First-principles data

Task: estimate the HSE06 on r2SCAN geometries result for a Zn atom (bonded to 4 O at 1.91 to 2.08 Å) in low-density amorphous structure of InGaZnO4 at 4.75 grams per cubic centimetre (quenched structure 6, no defects) (remark: such values missed their lab check; a learned potential made the glass).
Answer: QCC C_Q for Zn-67 -19.8 MHz